- Pb5Se2Te3 (R-3m), (11-20) surface, 4.5 Å film: PET-MAD-S 1.6 (machine-learned potential) surface energy 0.2 J m⁻²
- CoRh (I41/amd), (001)-oriented surface, thickness t = 12.9 Å: PET-OMat-S (machine-learned potential) surface energy 2.3 J m⁻²
- V2AuS4 (Imm2), (100) surface, 6.3 Å film: HSE06 (remark: doubtful: it includes the strain energy of another functional's geometry) surface energy 0.9 J m⁻²
- PtGdP (P-6m2), (11-20)-oriented surface, thickness t = 6.2 Å: PBEsol surface energy 1.6 J m⁻²
- AgTaO3 (P4/mbm), (101) surface, 8.0 Å film: r2SCAN surface energy 1.0 J m⁻²
- Ga6P5As (P31m), (10-10)-oriented surface, thickness t = 5.8 Å: r2SCAN surface energy 0.8 J m⁻²
- Sn4Ni2Pt (R-3m), (0001)-oriented surface, thickness t = 8.9 Å: PET-OMat-S (machine-learned potential) surface energy 0.8 J m⁻²
- Hf2ScN3 (P-3m1), (11-20)-oriented surface, thickness t = 9.5 Å: r2SCAN surface energy 3.0 J m⁻²
- AuTaHf (P4/nmm), (100)-oriented surface, thickness t = 8.6 Å: mBEEF (remark: doubtful: it includes the strain energy of another functional's geometry) surface energy 2.1 J m⁻²
- orthorhombic Cu2BaSe2, (001)-oriented surface, thickness t = 10.6 Å: HISS (remark: doubtful: it includes the strain energy of another functional's geometry) surface energy 0.6 J m⁻²
- AgOF (C2/m), (010) surface, 9.6 Å film: LDA (remark: doubtful: it includes the strain energy of another functional's geometry) surface energy 0.2 J m⁻²
- SnPd (P63/mmc), (11-20)-oriented surface, thickness t = 6.1 Å: r2SCAN surface energy 1.0 J m⁻²
- Ba2Pt6SiAs (R-3m), (11-20) surface, 13.4 Å film: r2SCAN surface energy 0.9 J m⁻²
- FeMnCaGe2 (I-4m2), (100)-oriented surface, thickness t = 3.9 Å: LDA (remark: doubtful: it includes the strain energy of another functional's geometry) surface energy 1.6 J m⁻²
- BaCaZn (C2/m), (010) surface, 8.8 Å film: PBEsol surface energy 0.5 J m⁻²
- tin monoselenide (I4/mmm), (110)-oriented surface, thickness t = 12.1 Å: PET-OMat-S (machine-learned potential) surface energy 0.1 J m⁻²
- AlZnPdTi (F-43m), (110)-oriented surface, thickness t = 4.4 Å: r²SCAN+SOC surface energy 1.5 J m⁻²
- Al4Cu2Fe (I4/mmm), (101)-oriented surface, thickness t = 7.6 Å: r2SCAN surface energy 1.7 J m⁻²
- Ir4Mn (I4/m), (110)-oriented surface, thickness t = 4.2 Å: HSE06 (remark: not the ground state; doubtful: it includes the strain energy of another functional's geometry) surface energy 3.4 J m⁻²
- Ir2Fe (C2/m), (100)-oriented surface, thickness t = 9.3 Å: HSE06 (remark: not the ground state; doubtful: it includes the strain energy of another functional's geometry) surface energy 2.8 J m⁻²
- CrMn2Co (P4/mmm), (110) surface, 8.1 Å film: MACE-MPA-0 (machine-learned potential) surface energy 2.2 J m⁻²
- AlGa2B2As5 (Cm), (010)-oriented surface, thickness t = 3.7 Å: PBEsol surface energy 0.6 J m⁻²
- Ag3Mg (P63/mmc), (0001)-oriented surface, thickness t = 7.1 Å: AM05 (remark: doubtful: it includes the strain energy of another functional's geometry) surface energy 1.0 J m⁻²
- FeHf4Si (P4/mcc), (101)-oriented surface, thickness t = 4.1 Å: r2SCAN surface energy 2.1 J m⁻²